First-principles data

Formula	Symmetry	Case	Theory	Remark	Result
C2H5 adsorbed on Al-terminated θ-CuAl2(001)	-	A = 1.46 nm²	rev-vdW-DF2	-	work function (0.7 per nm²) 4.10 eV; mean Bader charge per adsorbate (0.7 per nm²) -0.72 e; work function (1.4 per nm²) 4.13 eV; mean Bader charge per adsorbate (1.4 per nm²) -0.71 e; work function (2.7 per nm²) 4.18 eV; mean Bader charge per adsorbate (2.7 per nm²) -0.71 e
Pd on Au(100) in pseudomorphic registry	-	θ = 3 ML	r²SCAN+rVV10	-	work function 5.04 eV; shortest distance from the first layer to substrate Au 2.80 Å; Bader charge per atom of the first layer 0.03 e; magnitude of the top layer's Hirshfeld spin moment per atom 0.42 μB; top layer's d-band centre relative to the Fermi level -1.70 eV
initially bare RuAl(110), after adsorbing 16.0 Br per nm²	-	1.00 nm² cell	RPBE//r²SCAN+rVV10	a rebuilt layer, which a real surface needn't reach; r2SCAN+rVV10 missed its lab check on level shifts; r2SCAN+rVV10's magnetism here may be an artefact	work function 6.57 eV; change in work function from the unmodified surface 1.98 eV
Al on Ag(100) in pseudomorphic registry	-	θ = 2 ML	r²SCAN+rVV10	-	work function 4.54 eV; shortest distance from the first layer to substrate Ag 2.79 Å; Bader charge per atom of the first layer 0.41 e; magnitude of the top layer's Hirshfeld spin moment per atom 0.00 μB
TiN (100) surface, bare before adsorption, with 11.2 × 10¹⁴ O atoms/cm² adsorbed	-	cell area 0.71 nm²	RPBE//r²SCAN+rVV10	a rebuilt layer, which a real surface needn't reach; the slab may be too thin	work function 5.29 eV; change in work function from the unmodified surface 2.66 eV
adlayer of Cp on Ni-terminated δ-Ni2Si(100) (axes b < a < c)	-	A = 1.05 nm²	rev-vdW-DF2	-	work function (3.8 per nm²) 4.08 eV; mean Bader charge per adsorbate (3.8 per nm²) -0.40 e
cubic Ag	Fm-3m	freestanding 0.41-nm-thick (100)-oriented thin film, 2 ML thick	PBEsol on rescaled r²SCAN geometries	this method missed its lab check on elements' work functions	work function 4.60 eV
one Pt atom on suspended graphene containing a single C vacancy	-	as-landed position, N_sheet = 71 with PBC	r²SCAN+rVV10	-	work function (on the atom's side) 3.99 eV